Simulation summary

compound, symmetry, case, functional, remark, result
wurtzite ZnO, P63mc, "P on O's site, net spin 0 μB at charge +5 and 1 μB at charge +4, in a metastable form at charge +5", HSE06, "it has rearranged away from the named sites; the same atoms are lower as another defect; one charge is never the lowest (negative U); an unsure charge correction; from an extrapolated curve; such barriers missed their lab check, and real ones can be far lower", classical capture barrier from the configuration-coordinate curves (electron capture at charge +5) 0.03 eV; Marcus capture barrier (electron capture at charge +5) 0.01 eV; Marcus capture barrier (hole capture at charge +4) 0.00 eV
Ge–Si bond oxidation by peracetic acid in water (GeH(SiH3)2–SiH3 cluster model of SiGe), -, "3 further explicit waters, etchant at 1 mol/L, one-step oxidation", PBE0-D3(BJ)/SMD//B3LYP-D4, this method missed its lab check; ωB97M-V's barriers for Ge and SiGe are far above those from measured etch rates, "log10 of the Eyring rate per bond in s⁻¹ (25 °C, 1 mol/L of etchant) -3.5"
bare C54-phase TiSi2(001), -, "W atom (bonded to 4 N, and to 2 Si of the surface) of intact adsorbed W(NtBu)2(NMe2)2, coverage 0.64 per nm²", PBEsol ΔSCF on r2SCAN+rVV10 geometries, "its lab check passed, but had no case like this; the thin slab distorts; the surface is metastable, as it has a lower form; partly dissociated, with a bond stretched by over 18%; its calibration, in a metal, may not carry over; a bond of the surface opens; less sure for a transition metal in a compound", "core-level W 4f7/2 binding energy (from the Fermi level, calibrated to one measured line) 31.95 eV"
hydroxylated anatase TiO2 (001) facet with 4.7 singly coordinated OH groups per nm², -, "Ga atom (in C2H6Ga; bonded to 2 C, and to 2 O of the surface) of the adsorbed product of the step O-H* + GaMe3 → O-GaMe2* + CH4, coverage 0.78 per nm²", HSE06 ΔSCF on r2SCAN+rVV10 geometries, "its lab check passed, but had no case like this; the real surface's full reconstruction is left out; its calibration, in a metal, may not carry over; the product may have lower forms", "core-level Ga 2p3/2 binding energy (from the vacuum level of the adsorbate-free surface, calibrated to one measured line) 1122.31 eV"
gaseous SiH(OMe), -, name: hydrido(methoxo)silicon, G0W0@ωB97X-D3(BJ)//ωB97X-D3(BJ), not checked against measurements, "binding energy of occupied level 7 (counted from the highest, with levels of like energy grouped) 23.0 eV; binding energy of occupied level 8 (counted from the highest, with levels of like energy grouped) 31.5 eV"
aqueous H2O2 + HF oxidation of the Si–H bond of Si(OH)3-H, -, "3 further explicit waters, etchant at 1 mol/L, its parts already together, an alternative to the lowest path found, multistep oxidation", ωB97M-V/SMD//B3LYP-D4, "this method missed its lab check; a structure keeps a stray imaginary mode; probably too high, as this functional overestimates saddles with a long O-O bond", Gibbs energy barrier at 25 °C (largest rise from the reactants or any minimum reached first) 120.9 kJ/mol
gaseous Co(CH3CH(CH3)O)Cl, -, -, ωB97X-D3(BJ), -, dipole moment 2.95 D
"fluorinated monoclinic HfO2(001), with 7.6 bridging F per nm²", -, "C atom (bonded to O and 2 C) of intact adsorbed hexafluoroacetylacetone (enol), coverage 0.95 per nm²", r2SCAN ΔSCF on r2SCAN+rVV10 geometries, "not checked against measurements; one of several forms of this termination; the surface is metastable, as it has a lower form; at best metastable, as a reacted form is lower", "core-level C 1s binding-energy shift (relative to C bonded to O and 2 C in gaseous Hhfac, 1.23, 1.43 and 1.54 Å from its heavy neighbours) -2.14 eV; initial-state part of the C 1s shift (relative to C bonded to O and 2 C in gaseous Hhfac, 1.23, 1.43 and 1.54 Å from its heavy neighbours) -0.86 eV; final-state (screening) part of the C 1s shift (relative to C bonded to O and 2 C in gaseous Hhfac, 1.23, 1.43 and 1.54 Å from its heavy neighbours) -1.28 eV"
interstitial H near the interface of nitrided SiO2 on Si0.75Ge0.25(110) strained to Si, -, "0.5 Å into the amorphous SiO2 from interface 1, bonded to 1 N at charge +1, bonded to 1 Si at charge -1", HSE06, "one site in one model; one charge is only metastable; the H stays a proton, with its electrons on the stack's own atoms; this method missed its lab check", transition level above valence band of Si0.75Ge0.25 (+1/0) 1.40 eV; transition level below conduction band of Si0.75Ge0.25 (+1/0) -0.50 eV; transition level above valence band of amorphous SiO2 (+1/0) 5.18 eV; transition level below conduction band of amorphous SiO2 (+1/0) 2.30 eV
luzonite Ga0.75Al0.25As, -, "substitutional W on the Ga site, an ordered alloy", r²SCAN, the spin is unsure, "unpaired electrons (charge +1) 2; unpaired electrons (charge -1) 0.0; local moment on the W atom (charge +1, in its PAW sphere) 1.60 μB"
exchange reaction MoH(O)2F(g) + SiH4(g) → MoH2(O)2(g) + SiH3F(g), -, -, CCSD(T)//ωB97X-D3(BJ), not checked against measurements, reaction enthalpy at 298 K 22.9 kJ/mol
amorphous InZnO_x (In/Zn = 1/1), -, "O atom (bonded to 3 In and 1 Zn; 3.59 Å from the defect) at an O vacancy (charge 0; the missing O was bonded to 3 In and 1 Zn; nearest metals Zn at 1.6 Å, In at 2.0 Å, In at 2.0 Å, In at 2.9 Å and In at 3.1 Å)", HSE06 on r2SCAN geometries, such values missed their lab check; a learned potential made the glass, quadrupole coupling C_Q of ¹⁷O 3.86 MHz
alpha-aluminum oxide, -, "Mg–Mg defect pair (Mg_Al–Mg_Al), charge -1, spin 1/2, about C1 symmetry, nucleus: O with 4 Al at 1.85 to 1.99 Å, 2.62 Å from the atom with the most spin", HSE06, -, principal ¹⁷O hyperfine value (smallest in size) 3.08 MHz; principal ¹⁷O hyperfine value (middle in size) 3.14 MHz; principal ¹⁷O hyperfine value (largest in size) -10.5 MHz; core-polarization part of the isotropic ¹⁷O hyperfine coupling 3.46 MHz
amorphous InGaZnO4 cooled from the melt at 3 K/ps, -, "O atom (bonded to 1 In, 1 Ga and 1 Zn; to 2 In, 1 Ga and 1 Zn without the defect; 3.21 Å from the defect) at an O vacancy (charge +2; the missing O was bonded to 1 In and 1 Ga; nearest metals In at 2.3 Å, Zn at 2.9 Å, Ga at 3.1 Å, In at 3.2 Å and In at 3.3 Å)", r²SCAN, "such values missed their lab check; a learned potential made the glass; includes a lasting rearrangement of the glass; the sign means little, as η is near 1", quadrupole coupling C_Q of ¹⁷O -3.81 MHz; field-gradient asymmetry η 0.97
amorphous In2O3, -, "In atom (bonded to 6 O; 2.68 Å from the defect) at interstitial H (charge -1; as a hydroxyl; nearest metals In at 2.5 Å, In at 2.7 Å, In at 2.8 Å, In at 2.9 Å and In at 2.9 Å)", LAK on r2SCAN geometries, "such values missed their lab check, which had only other elements; a learned potential made the glass; it may ionize in a larger cell; metals trap two of the electrons, and in HSE06 such forms are almost never as stable as charge +1; includes a lasting rearrangement of the glass", quadrupole coupling C_Q of ¹¹⁵In 346 MHz
GaP (F-43m) with C on 3.12% of the Ga sites (7.7×10²⁰ cm⁻³), -, "periodic array of neutral dopants, at the undoped r2SCAN lattice, no spin-orbit coupling", TASK on r2SCAN geometries, not checked against measurements; the conduction band edge is ill-defined, shift on doping of the lowest level into which the conduction band edge splits (majority spin) -0.144 eV; spectral weight of the lowest level into which the conduction band edge splits (majority spin) 38 %; shift on doping of the second-lowest level into which the conduction band edge splits (majority spin) 0.034 eV; spectral weight of the second-lowest level into which the conduction band edge splits (majority spin) 42 %; shift on doping of the third-lowest level into which the conduction band edge splits (majority spin) 0.509 eV; spectral weight of the third-lowest level into which the conduction band edge splits (majority spin) 8 %
β-silicon nitride, P6_3/m, "Al–C defect pair (Al_Si–C_Si), net spin 1 μB at charge 0 and 0 μB at charge -1, in a metastable form at charge -1", HISS, such values missed their lab check, emission width at 0 K (electron capture at charge 0) 0.69 eV; emission width at 0 K (hole capture at charge -1) 0.66 eV
bare Ru(0001) slab, -, "one impact of a neutral 50 eV Ar atom, incident along the normal, on a line that passes 1.49 Å from Ru at the top and 1.54 Å from Ru at the top, slab at 0 K, depths below the host's highest atom, negative above it", r2SCAN molecular dynamics, "one trajectory, not a mean", kinetic energy of the projectile (at 29 fs) 16.20 eV; kinetic energy of the projectile (at 86 fs) 0.64 eV; kinetic energy of the projectile (at 155.6 fs) 2.58 eV; kinetic energy of the projectile (at 220.6 fs) 4.50 eV; kinetic energy of the projectile (at 261.3 fs) 4.83 eV
reaction of MoO2Br2 with Si2Cl6 to form MoO2(SiCl3)Br and SiBrCl3 in the gas phase, -, -, transition-state theory with Eckart tunneling on PBE0-D3(BJ)//ωB97X-D3(BJ), not checked against measurements, "log10 of the rate constant in cm³ molecule⁻¹ s⁻¹ (100 °C, high-pressure limit) -47.2; log10 of the rate constant in cm³ molecule⁻¹ s⁻¹ (200 °C, high-pressure limit) -40.6; log10 of the rate constant in cm³ molecule⁻¹ s⁻¹ (300 °C, high-pressure limit) -36.3; log10 of the rate constant in cm³ molecule⁻¹ s⁻¹ (400 °C, high-pressure limit) -33.2"
the reaction CCHCHC* → CHCHC* + C* on Si-terminated hexagonal MoSi2(10-11), -, -, harmonic transition-state theory on r2SCAN+rVV10//rev-vdW-DF2, the same calculation in rev-vdW-DF2 missed its lab check on barriers, "log10 of the forward rate constant in s⁻¹ (200 °C) 0.0; log10 of the forward rate constant in s⁻¹ (300 °C) 2.4; log10 of the forward rate constant in s⁻¹ (400 °C) 4.1; log10 of the backward rate constant in s⁻¹ (300 °C, per site at unit coverages) -0.4"
amorphous In-Zn oxide (In:Zn = 1:2), -, "Zn atom (with a share of the trapped electrons; neighbours O at 1.99, 2.00 and 2.44 Å; nearest metal Zn at 2.41 Å; 1.46 Å from the defect) at an O vacancy with one H 2.9 Å away (charge -1; as H on metal; the missing O was bonded to 1 In and 3 Zn; the metals nearest to the vacant site are Zn at 1.5 Å, Zn at 1.6 Å, Zn at 1.9 Å, In at 2.7 Å and In at 2.9 Å)", r²SCAN, "a learned potential made the glass; metals trap two of the electrons, and in HSE06 such forms are almost never as stable as charge +1", gain of s electrons in the atom's sphere (relative to the same atom without the defect) 0.11
ZrSiO4, I41/amd, "P on Si's site, charge 0, spin 1/2, about Cs symmetry, nucleus: Zr with 8 O at 2.19 to 2.33 Å, with the most spin", DD-PBE0 on HSE06 geometries, not checked against measurements; this charge is never the stable one, quadrupole coupling eQVzz/h of ⁹¹Zr -55.7 MHz
monoclinic zirconium dioxide, -, "La–Nb defect pair (La_Zr–Nb_Zr), charge 0", r²SCAN, such values missed their lab check, initial-state O 1s binding-energy shift from the perfect crystal (one atom 4.2 Å from the defect's centre) -0.22 eV; initial-state O 1s binding-energy shift from the perfect crystal (one atom 4.3 Å from the defect's centre) -0.12 eV
substitutional Mn on the Al sublattice at the Al3Sc(111)/bilayer graphene coincidence interface, -, "one solute atom per 0.87 nm², matched at 3:16 surface cells, rotated by 30°, graphene strained by 1.8% and 1.8%", rev-vdW-DF2, "not checked against measurements; an idealized interface, with no sites tried inside the graphene", segregation energy from a substitutional site in bulk Al3Sc (negative if bound) (most stable site) 0.34 eV
amorphous Al2O3 film on amorphous InGaZn4O7, -, Zn atom (bonded to 4 O at 1.90 to 2.03 Å; 2.9 Å from the defect's centre; 5.3 Å into the amorphous InGaZn4O7 from the other interface) at interstitial H (charge +1; 6.9 Å into the amorphous InGaZn4O7 from the interface) in a stack, HSE06, one small model of the interface; atoms move off their sites, intrinsic-atomic-orbital (IAO) charge of Zn (ground state) 1.47 e
palladium silicide, P-62m, "vacancy-mediated Ge diffusion, on Pd's site, paired with a vacancy of Pd, rich limits set by the pure elements or spontaneous vacancies, ignoring other compounds", RPBE on r2SCAN geometries, the same calculation in r2SCAN missed its lab check; diffusion in real samples may be far faster, activation energy of diffusion with equilibrium vacancies (Pd-rich) 2.02 eV; activation energy of diffusion with equilibrium vacancies (Si-rich) 1.03 eV
wurtzite aluminum nitride, -, "Sc–vacancy defect pair (Sc_Al–V_N), charge -1, spin 1, about Cs symmetry, nucleus: Sc with 3 N at 2.11 to 2.16 Å, part of the defect and with the most spin", PBEsol on HSE06 geometries, "transition-metal guests' couplings missed their lab check; the orbital term is left out, and may be large", isotropic ⁴⁵Sc hyperfine coupling a 0.57 MHz; axial ⁴⁵Sc hyperfine coupling b (A∥ = a + 2b) 5.34 MHz
substitutional N at the O site with added H near the interface between amorphous Al2O3 and bixbyite In2O3(001), -, 7.2 Å into the bixbyite In2O3 from interface 1, HSE06, one site in one model; the passivant doesn't stay bonded at the defect; a nearby site is lower; a lower state of another sort isn't counted; includes a wider rearrangement of the stack; an unsure charge correction; its depth differs with its charge; this method missed its lab check, transition level above valence band of bixbyite In2O3 (+6/+5) 0.67 eV
Au diffusion along the Σ11 (113)[1-10] symmetric tilt grain boundary in fcc Ir, -, -, r²SCAN, this method missed its lab check, migration barrier of the pair of substitutional Au and a vacancy on Ir sites (along [1-10]) 1.70 eV; migration barrier of the pair of substitutional Au and a vacancy on Ir sites (along [33-2]) 2.67 eV
interstitial H near the interface of amorphous Y2O3 on amorphous SiO2, -, "2.0 Å into the amorphous SiO2 from interface 1, bonded to 1 O at charge +1, bonded to 1 Si at charge -1", HISS, "one site in one model; includes a wider rearrangement of the stack; the H stays a proton, with its electrons on the stack's own atoms; not converged with the cell's size; the same calculation in HSE06 missed its lab check", effective correlation energy U (charge 0) -3.61 eV
Ti3SiC2, P63/mmc, "Cr migration by the vacancy mechanism, on Si's site, paired with a vacancy of Si", PBEsol on r2SCAN geometries, not checked against measurements, solute-vacancy binding energy (positive if they attract) 0.02 eV
4H-silicon carbide, -, "substitutional Ru on the Si site, 4H polytype, charge +1, spin 1/2, on the hexagonal site of Si, about C1 symmetry", r2SCAN on HSE06 geometries, sensitive to the k-mesh, net spin on all the C atoms 0.20 electrons; net spin on all the Ru atoms 0.66 electrons; net spin on all the Si atoms 0.15 electrons